First-principles data

Calculations on an O vacancy defect complexed with a Mg-for-Hf substitution in ordered Hf0.5Zr0.5O2 (space group #7) (polar orthorhombic phase, Hf and Zr in alternate (001) planes, charge -1, spin 1/2, on the O site with 2 Hf and 1 Zr at a mean 2.11 Å, about C1 symmetry, nucleus: Zr with 7 O at 2.04 to 2.28 Å, 3.54 Å from the atom with the most spin) with r²SCAN on HSE06 geometries (remark: the isotropic part lacks core polarization; in a test radical the isotropic part was over 25% off the all-electron value) yield a ⁹¹Zr anisotropic hyperfine coupling constant b (A∥ = a + 2b) of -0.61 MHz. With HSE, we obtain for a Li-for-Zr substitution in m-zirconia (charge -2, spin 1/2, about C1 symmetry, nucleus: Zr with 7 O at 2.05 to 2.25 Å, 2.23 Å from the atom with the most spin) (remark: this charge is never the stable one; the isotropic part lacks core polarization) a ⁹¹Zr anisotropic hyperfine coupling constant b (A∥ = a + 2b) of 0.56 MHz.